Simulation summary

Cs4NaPu3O12 (space group Im-3m) by r²SCAN => magnetic polarization J 0.10 T
Pu3PbH (space group Pm-3m) by r²SCAN => magnetic polarization J 1.89 T, spin polarization of the density of states at the Fermi level 95 %
Hf$_2$Sc$_6$Y (space group P$\bar{6}$m2) by r²SCAN => magnetic polarization J 0.036 T, spin polarization of the density of states at the Fermi level 4 %
TcGaCa$_2$O$_6$ (space group P2$_1$/c) by r²SCAN => magnetic polarization J 0.21 T, spin polarization of the density of states at the Fermi level 100 %
Mn$_2$O$_3$F (space group Cmcm) by r2SCAN+U => magnetic polarization J 1.36 T
VNiTaS$_4$ (space group Imma) by r²SCAN => magnetic polarization J 0.16 T, spin polarization of the density of states at the Fermi level 36 %
RuCuBaO$_5$ (space group P$\bar{1}$) by r²SCAN => magnetic polarization J 0.11 T, spin polarization of the density of states at the Fermi level 100 %
PuYO$_2$Te (space group I4mm) by r²SCAN => magnetic polarization J 0.59 T
PtNi$_3$ (space group Cmcm) by r²SCAN => magnetic polarization J 0.64 T, spin polarization of the density of states at the Fermi level -73 %; vs measured: Ni0.75Pt0.25 (alloy): saturation moment per atom = 0.44 μB
AlSc$_3$ (space group Pm$\bar{3}$m) by r²SCAN => magnetic polarization J 0.23 T, spin polarization of the density of states at the Fermi level 56 %
Sc$_{10}$Ge$_3$Te$_3$ (space group P$\bar{6}$2m) by r²SCAN => magnetic polarization J 0.11 T, spin polarization of the density of states at the Fermi level 11 %
Na2NpCl5 (space group Cmcm) by r2SCAN+U => magnetic polarization J 0.18 T
Cr2Ni9Ir (space group P-1) by r²SCAN => magnetic polarization J 0.42 T, spin polarization of the density of states at the Fermi level -30 %
In$_2$CoY$_6$ (space group Fm$\bar{3}$m) by r²SCAN => magnetic polarization J 0.10 T, spin polarization of the density of states at the Fermi level 53 %
UPdSe$_3$ (space group Pnma) by r²SCAN => magnetic polarization J 0.21 T, spin polarization of the density of states at the Fermi level 70 %
MnLaGe$_3$ (space group P6$_3$/mmc) by r²SCAN => magnetic polarization J 0.36 T, spin polarization of the density of states at the Fermi level 44 %
LaEu3Si4 (space group Pmm2) by r²SCAN => magnetic polarization J 1.29 T, spin polarization of the density of states at the Fermi level 72 %
TcMgEu$_2$O$_6$ (space group C2/m) by r²SCAN => magnetic polarization J 1.47 T, spin polarization of the density of states at the Fermi level 100 %
η-Cu$_2$Ti$_4$O by r²SCAN => magnetic polarization J 0.28 T, spin polarization of the density of states at the Fermi level -23 %
BaLa3Mn4O12 (space group Im-3m) by r2SCAN+U => magnetic polarization J 0.73 T, spin polarization of the density of states at the Fermi level 100 %
Fe$_{12}$CrGe$_3$ (space group Pm$\bar{3}$m) by r²SCAN => magnetic polarization J 1.63 T, spin polarization of the density of states at the Fermi level -44 %
NbNaCsBr$_6$ (space group P$\bar{3}$1c) by r2SCAN+rVV10 => magnetic polarization J 0.033 T
Y4Mg (space group I4/mmm) by r²SCAN => magnetic polarization J 0.090 T, spin polarization of the density of states at the Fermi level 14 %
Ga$_2$Co$_3$Ge$_2$ (space group Immm) by r²SCAN => magnetic polarization J 0.19 T, spin polarization of the density of states at the Fermi level -4 %
AlCuZr (space group Imma) by r²SCAN => magnetic polarization J 0.25 T, spin polarization of the density of states at the Fermi level -3 %
MnTa2F12 (space group P-1) by r2SCAN+U+rVV10 => magnetic polarization J 0.29 T
VNi6Rh2 (space group C2/m) by r²SCAN => magnetic polarization J 0.47 T, spin polarization of the density of states at the Fermi level -32 %
CaRuO3 (space group I4/mcm) by r²SCAN => magnetic polarization J 0.41 T, spin polarization of the density of states at the Fermi level -100 %
Y$_2$CeCs$_3$Te$_6$ (space group C2/m) by r2SCAN+rVV10 => magnetic polarization J 0.024 T
MgScY$_2$C (space group P4/mmm) by r²SCAN => magnetic polarization J 0.037 T, spin polarization of the density of states at the Fermi level -47 %
Fe3Ni12Cu (space group P4/mmm) by r²SCAN => magnetic polarization J 1.18 T, spin polarization of the density of states at the Fermi level -54 %
Al$_2$Co$_6$Hf$_3$ (space group Im$\bar{3}$m) by r²SCAN => magnetic polarization J 0.35 T, spin polarization of the density of states at the Fermi level -52 %